DFT results

A (101) slab of Sr3Ga2P4 in #15 was studied in DFT (r2SCAN), where its E_vac − E_VBM equals 3.86 eV.

Cs2MnS2 in #72 was studied in DFT (r2SCAN), where its shear modulus G equals 8 GPa and its modulus of elasticity equals 20 GPa.

A (021) slab of Y6Al3O in #36 was studied in DFT (r2SCAN), where its γ_surf equals 1.12 J m⁻².

Within an optimally tuned hybrid (PBE-based, with a spin-orbit correction), CdZn2S3 in Cc is found to have an offset of the lowest direct gap above the band gap, calculated with the optimally tuned hybrid of 0.00 eV.

ordered Mg0.25Hg0.5Zn0.25Te in #121 was studied in r2SCAN+rVV10, where its elongation of the equilibrium crystal shape equals 1, its ECS flatness equals 1.32, its fraction of the Wulff shape covered by the predominant {hkl} family equals 44 %, its Wulff-shape surface energy Σγ_hkl A_hkl/ΣA_hkl equals 0.33 J m⁻², its formation energy of a 5-nanometer particle equals -0.368 eV per atom and its sphericity of the equilibrium crystal shape equals 0.90.

Within DFT (r2SCAN), a (21-32) slab of K3BrCl2 in #164 is found to have a γ_surf of 0.23 J m⁻².

Within DFT (r2SCAN), a (021) slab of Mg3Nb2O8 in #12 is found to have a γ_surf of 1.10 J m⁻².

Within vdW-DF3-opt2, Bi2TeS2 in R3m is found to have a calculated density of 7.10 g/cc and a formation energy ΔE_cp relative to the most competing phases of 13 meV/atom.

W3B2 in #65 was studied in DFT (r2SCAN), where its V/N equals 11.5 Å3/atom.

Sc5O7 in C2/m was studied in DFT (r2SCAN), where its V/N equals 10.9 Å3/atom.

Within DFT (r2SCAN), Hg3GeO4 in P1 is found to have a calculated density of 8.34 g/cc, a formation energy ΔE_cp relative to the most competing phases of 42 meV/atom and a cohesive energy per atom of 2.94 eV per atom.

TeF4 in P212121 was studied in r2SCAN+rVV10, where its E_f equals -2.27 eV per atom. As measured, TeF4 (P212121) has a formation enthalpy of -1032.2 kJ/mol (298 K).